Within r2SCAN+rVV10, Eu11Zn6Sb12 (europium zinc antimonide) (C2/m) is found to have a Sb 5s-band center vs. EF (occupied states) of -9.64 eV, an electron occupation of the 5p subshell per antimony atom of 3.9 and a Sb 5p-band center vs. EF (occupied states) of -2.69 eV.
Within r2SCAN+rVV10, Na2CaUTe4 (sodium calcium uranium telluride) (P2/m) is found to have a Te 5p-band center vs. EF (occupied states) of -2.28 eV.
Within DFT-r2SCAN, AuInAs2 (gold indium arsenide) (P2/m) is found to have an As 4s-band center vs. EF (occupied states) of -11.08 eV, an electron occupation of the 4p subshell per arsenic atom of 3.5 and an As 4p-band center vs. EF (occupied states) of -3.72 eV.
Within r2SCAN+rVV10, Rb2SeTe2Tl2 (C2/m) is found to have a Te 5s-band center vs. EF (occupied states) of -10.68 eV, an electron occupation of the 5p subshell per tellurium atom of 4.6, a Te 5p-band center vs. EF (occupied states) of -1.91 eV, an electron occupation of the 4p subshell per selenium atom of 4.8 and a Se 4p-band center vs. EF (occupied states) of -1.94 eV.